dissociation of adsorbed N2H4 into 2 adsorbed NH2 on Ru(10-15) at a Cp precoverage of 1.8 nm⁻², 1.69 nm² surface supercell
functional: r²SCAN+rVV10//rev-vdW-DF2
remark: not checked against measurements
ΔEr (each adsorbed species calculated separately): -2.52 eV

baddeleyite-type hafnia, (Cu(i)–Lu(Hf)) defect complex, charge 0, atom: Lu with 7 O at 2.20 to 2.30 Å and 1 Cu at 2.70 Å, part of the defect
functional: HSE06 ΔSCF on r²SCAN geometries
remark: such values missed their lab check, which had only other elements
ΔEB(Lu 4d) relative to Lu_Hf (q = -1): 0.31 eV

MgZn7Se8 (F-43m), Pt on Mg's site, an ordered alloy
functional: HSE06
remark: spin-orbit coupling matters here, and is left out; less sure for a partly filled d or f shell; a charge may not be stable; the host's gap may be too narrow
(-/2-) charge transition level above the VBM: 2.49 eV
(-/2-) charge transition level below the CBM: 0.00 eV

amorphous In-Ga oxide (In:Ga = 2:1), Ga atom (bonded to 6 O; 3.55 Å from the defect) at an O vacancy (charge +2; the missing O was bonded to 2 In and 1 Ga; nearest metals In at 2.2 Å, In at 2.2 Å, Ga at 2.9 Å, In at 3.1 Å and Ga at 3.2 Å)
functional: r2SCAN
remark: not checked against measurements; a learned potential made the glass; without the cell's charged background, about 0.2 eV higher per unit of positive charge; with the core hole its sign may differ
Ga 1s XPS binding energy shift (initial-state approximation) referenced to the mean of all Ga sites in the defect-free film: -0.09 eV
Ga 1s BE shift (initial state only, same atom, defective minus pristine): 0.22 eV

gas-phase ligand-exchange reaction SiH(CH3)3 + GeH4 → SiH2(CH3)2 + GeH3CH3
functional: ωB97X-D3(BJ)
ΔS‡(298 K, 1 bar) relative to separated reactants on the singlet surface: -145.8 J/(mol K)
change in zero-point energy on going from the free reactants to the singlet transition state: 8.2 kJ/mol

individual V atom on the (100) surface of W
functional: transition-state theory on PBEsol with r²SCAN+rVV10's prefactor
remark: the same calculation in r2SCAN+rVV10 missed its lab check on barriers
jump rate per path along the easiest diffusion direction at 25 °C: 1.8e-10 s⁻¹
jump rate per path along the easiest diffusion direction at 100 °C: 6.5e-06 s⁻¹
jump rate per path along the easiest diffusion direction at 250 °C: 1.0 s⁻¹
jump rate per path along the easiest diffusion direction at 400 °C: 760 s⁻¹

amorphous indium zinc oxide with an atomic In:Zn ratio of 5:1, O atom (neighbours Zn at 1.85 Å (which has 4 O), In at 2.04 Å (5 O), In at 2.04 Å (6 O)), quenched structure 4, no defects, broadening of 1 eV, energy axis shifted so the ZnO peak matches experiment
functional: r²SCAN with half a core hole
remark: such values missed their lab check; a learned potential made the glass
O K-edge absorption threshold (taken at a cross-section of 0.25 Mb): 531.58 eV
O K-edge XAS centroid (528–548 eV): 538.79 eV
position of the 1st of 2 absorption peaks at the O K edge: 535.0 eV
O K-edge photoabsorption peak location (no. 2 of 2): 537.4 eV

Cu replacing Ru at the coincidence heterointerface of RuAl(110) and the Ta-terminated (0001) face of WC-prototype TaN, one solute per 1.51 nm² of interface, lattice-matched at 6:10 surface cells with a 24.7° twist, mismatch strain of 1.6% and -0.5% taken up by TaN
functional: RPBE
remark: not checked against measurements; an idealized interface, with no sites tried inside the TaN
minimum segregation energy over all sites, relative to a substitutional site in bulk RuAl (negative if bound): 0.05 eV